r2SCAN+D3(BJ)-ATM run on monoclinic NbAlO4 finished: calculated largest energy gap near the Fermi level = 4.049 eV, calculated energy gap between occupied and unoccupied states = 4.049 eV
r²SCAN run on NbOBr2 (P-1), two-dimensional crystal, layer count 2 finished: calculated band gap Eg = 1.09 eV
PBEsol run on (11-20) AuLaGe surface (P-6m2), 8.8 Å slab finished: density of states within about 0.2 eV of the Fermi energy = 0.676 states/eV per atom
HSE06 run on Ga6AuCa (P4/mmm), lithium-on-gold substitution (LiAu), on 1 of 4 sublattice sites finished: substitution energy = 0.66 eV
HSE06 run on TaPd2 (Immm), Al substituting for Pd, 1 in 18 finished: density of states within about 0.4 eV of the Fermi energy = 0.433 states/eV per atom
optPBE-vdW run on Ni6LaSi4 (P-6m2), neutral nickel-site vacancy (VNi) (12-fold site), supercell size: 33 atoms finished: density of states within about 0.4 eV of the Fermi energy = 0.584 states/eV per atom
HISS run on (100) TaZr4C4 surface (I4/m), 14.5 Å slab finished: calculated band gap Eg = 0.00 eV
PBEsol run on Hf2S (P63/mmc), fluorine-on-sulfur substitution (FS), on 1 of 8 sublattice sites finished: density of states within about 0.4 eV of the Fermi energy = 0.535 states/eV per atom